bare cubic TaN(100), distorted, B atom (bonded to 3 Cl, and to N of the surface) of intact adsorbed BCl3, coverage 0.65 per nm² | PBEsol ΔSCF on r2SCAN+rVV10 geometries (remark: its lab check passed, but had no case like this; the thin slab distorts; the surface is metastable, as it has a lower form; the slab is probably too thin, so it may be 0.4 eV off; a bond of the surface opens) | B 1s core-level binding energy relative to E_F (calibrated against one experimental peak): 192.99 eV
GaAs(110) (clean surface), B atom (bonded to 3 Cl, and to As of the surface) of intact adsorbed BCl3, 0.74 nm⁻² coverage | HSE06 ΔSCF on r2SCAN+rVV10 geometries (remark: its lab check passed, but had no case like this) | E_B(B 1s) (adsorbate-free surface E_vac = 0, calibrated to one experimental line): 196.93 eV
clean (110) surface of molybdenum, B atom (bonded to 3 H, and to 3 Mo of the surface) of intact adsorbed BH3, 0.89 nm⁻² coverage | r2SCAN ΔSCF on r2SCAN+rVV10 geometries (remark: its lab check passed, but had no case like this) | B 1s core-level binding energy relative to E_F (calibrated against one experimental peak): 188.33 eV
SiO2 on Si3N4, added B atom (bonded to 3 N at 1.46 to 1.50 Å; 6.6 Å into the amorphous Si3N4 from the interface) at a Si dangling bond (backed by three N) with B in place of the Si (charge -2; 6.6 Å into the amorphous Si3N4 from the interface) in a stack | PBEsol ΔSCF on HSE06 geometries (remark: atoms' shifts narrowly missed their lab check; one small model of the interface; its carriers may lie in a trap of the stack's own) | B 1s BE vs. amorphous Si3N4 VBM (calibrated to one measured line): 189.80 eV
clean (111) surface of iridium, B atom (bonded to 3 C, and to 3 Ir of the surface) of intact adsorbed BMe3, 0.98 nm⁻² coverage | r2SCAN ΔSCF on r2SCAN+rVV10 geometries (remark: its lab check passed, but had no case like this; at best metastable, as a reacted form is lower) | B 1s core-level binding energy relative to E_F (calibrated against one experimental peak): 189.06 eV